Calculated properties

Sc2GaAlN4 [P3m1], -2% (0001) biaxial strain by PET-OMAD-S+D3(BJ) (machine-learned potential) → energy relative to the unstrained cell 7.775 meV/atom, mean in-plane stress, positive in tension -5.330 GPa
HfNb4C5 [R-3m], +2.4% biaxial strain in the (0001) plane by MACE-MPA-0 (machine-learned potential) → energy relative to the unstrained cell 21.84 meV/atom, mean in-plane stress, positive in tension 12.22 GPa
C49-TiSi2, +1.5% biaxial strain parallel to (001), zero out-of-plane strain by PET-OMat-S (machine-learned potential) → energy relative to the unstrained cell 5.503 meV/atom, mean in-plane stress, positive in tension 3.958 GPa
GeSi2 [P-3m1], -2.4% (0001) biaxial strain by PET-MAD-S 1.6 (machine-learned potential) → energy relative to the unstrained cell 14.84 meV/atom, mean in-plane stress, positive in tension -4.910 GPa
Y2O3 [R-3c], -2.4% biaxial strain parallel to (11-20), zero out-of-plane strain by DFT (PBE) → energy relative to the unstrained cell 17.37 meV/atom, mean in-plane stress, positive in tension -7.907 GPa
MoB2 [P6_3/mmc], +3% (11-20) biaxial strain by PET-OMat-S (machine-learned potential) → energy relative to the unstrained cell 33.26 meV/atom, mean in-plane stress, positive in tension 17.76 GPa
Ba4BiAsSb2O12 [I4/mmm], +2% axial strain in the [001] direction by PET-MAD-S 1.6 (machine-learned potential) → energy relative to the unstrained cell 2.485 meV/atom, uniaxial stress, positive in tension 2.527 GPa
cubic perovskite KTaO3, uniaxially strained by +3% along [110], zero transverse strain by DFT (PBEsol) → energy relative to the unstrained cell 11.79 meV/atom, uniaxial stress, positive in tension 10.10 GPa
HfZrSn4S12, 2D form, +1% uniaxial strain along the shortest lattice vector by MACE-MPA-0 (machine-learned potential) → energy relative to the unstrained cell 0.811 meV/atom, uniaxial stress, positive in tension 0.644 N/m
La3Ga2Al2Cl [Cm], +0.8% axial strain in the [010] direction by MACE-MPA-0 (machine-learned potential) → energy relative to the unstrained cell 0.400 meV/atom, uniaxial stress, positive in tension 0.644 GPa
Co3NiSi8 [Cmmm], +0.5% (001) biaxial strain by PET-MAD-S 1.6 (machine-learned potential) → energy relative to the unstrained cell 0.570 meV/atom, mean in-plane stress, positive in tension 1.437 GPa
GeSiO4 [P321], uniaxially strained by +2% along [0001], zero transverse strain by DFT (PBEsol) → energy relative to the unstrained cell 3.872 meV/atom, uniaxial stress, positive in tension 3.921 GPa
ScInAl2O6 [R3], -1% (11-20) biaxial strain by RPBE → energy relative to the unstrained cell 2.078 meV/atom, mean in-plane stress, positive in tension -3.007 GPa
cubic perovskite BaZrO3, +1.5% axial strain in the [001] direction by PET-OMat-S (machine-learned potential) → energy relative to the unstrained cell 2.509 meV/atom, uniaxial stress, positive in tension 3.460 GPa
Hg2Zn4Se3Te3 [P3m1], +4.5% shear, axes [11-20] and [0001] by DFT (PBEsol) → energy relative to the unstrained cell 2.872 meV/atom, shear stress 0.755 GPa
Hg4ZnS5 [R3m], -0.8% biaxial strain in the (10-10) plane by Stillinger-Weber (force field) → energy relative to the unstrained cell 1.100 meV/atom, mean in-plane stress, positive in tension -0.929 GPa
Ta2VN3 [P-6], +1.6% axial strain in the [1-100] direction by DFT (PBEsol) → energy relative to the unstrained cell 3.385 meV/atom, uniaxial stress, positive in tension 6.436 GPa
MnFeNi6 [P4/mmm], +2% axial strain in the [001] direction by MEAM (force field) → energy relative to the unstrained cell 1.956 meV/atom, uniaxial stress, positive in tension 2.789 GPa
Na2AlInSi4O12 [C2], +1.2% (001) biaxial strain by PET-MAD-S 1.6 (machine-learned potential) → energy relative to the unstrained cell 2.161 meV/atom, mean in-plane stress, positive in tension 2.530 GPa
beta-tridymite SiO2 [P6_3/mmc], uniaxially strained by +2.4% along [11-20], zero transverse strain by non-SCC DFTB (tight binding) → energy relative to the unstrained cell 6.926 meV/atom, uniaxial stress, positive in tension 5.635 GPa
Zn8S7Te [P3m1], +2.4% uniaxial strain along [11-20], other dimensions held by DFT (PBEsol) → energy relative to the unstrained cell 3.830 meV/atom, uniaxial stress, positive in tension 2.721 GPa
In2GaAlN4 [I-4], +1.5% (001) biaxial strain by GFN1-xTB (tight binding) → energy relative to the unstrained cell 2.339 meV/atom, mean in-plane stress, positive in tension 1.686 GPa
HfSTe, 2D form, +1% in-plane biaxial strain by MACE-MPA-0 (machine-learned potential) → energy relative to the unstrained cell 1.602 meV/atom, mean in-plane stress, positive in tension 0.597 N/m
Hf3Nb5N8 [Fmm2], +3% biaxial strain in the (001) plane, other dimensions held by DFT (PBEsol) → energy relative to the unstrained cell 42.29 meV/atom, mean in-plane stress, positive in tension 19.91 GPa
TiTa3Co8 [P3m1], +1.5% uniaxial strain along [0001], other dimensions held by EAM (force field) → energy relative to the unstrained cell 2.543 meV/atom, uniaxial stress, positive in tension 4.099 GPa
TiS2 [P-3m1], +2.4% biaxial strain in the (0001) plane by PBE+D2 → energy relative to the unstrained cell 11.29 meV/atom, mean in-plane stress, positive in tension 3.853 GPa
MgCdZn2O4 [R3m], +2.25% biaxial strain in the (11-20) plane by DFT (PBEsol) → energy relative to the unstrained cell 7.451 meV/atom, mean in-plane stress, positive in tension 4.523 GPa
Ba3ZrTi2O9 [Amm2], -3% axial strain in the [100] direction by rigid-ion Morse (force field) (remark: doubtful) → energy relative to the unstrained cell 9.268 meV/atom, uniaxial stress, positive in tension -7.677 GPa
Ni2GeO4 [Fd-3m], +1.5% biaxial strain parallel to (001), zero out-of-plane strain by DFT (r2SCAN) (remark: doubtful) → energy relative to the unstrained cell 5.761 meV/atom
InTe [P6_3/mmc], +0.8% axial strain in the [11-20] direction by PBE+D3(BJ) → energy relative to the unstrained cell 0.304 meV/atom, uniaxial stress, positive in tension 0.344 GPa
CdZnSSe [R3m], +0.5% (0001) biaxial strain by PET-OMat-S (machine-learned potential) → energy relative to the unstrained cell 0.387 meV/atom, mean in-plane stress, positive in tension 0.480 GPa
LiCaMg2 [P4/mmm], +2.4% (001) biaxial strain by DFT (PBEsol) (remark: doubtful) → energy relative to the unstrained cell 3.951 meV/atom